HSE06 gives a substitutional strontium impurity at the molybdenum site (SrMo) in 2H-MoSe<sub>2</sub> a nearest-neighbour Sr–Se distance, charge state 0 of 2.76 Å, a distance of the Sr atom from the lattice site, charge 0 of 0.19 Å, a nearest-neighbour Sr–Se distance, charge state -1 of 2.79 Å, a distance of the Sr atom from the lattice site, charge -1 of 0.02 Å, a nearest-neighbour Sr–Se distance, charge state -2 of 2.78 Å and a distance of the Sr atom from the lattice site, charge -2 of 0.03 Å.